Simulation summary

Ir8ZnAl7 intermetallic (space group Pm-3m, no. 221) by r²SCAN → E_f -1.0 eV per atom
zinc chromate (space group Cmcm, no. 63) by r²SCAN → E_f -1.8 eV per atom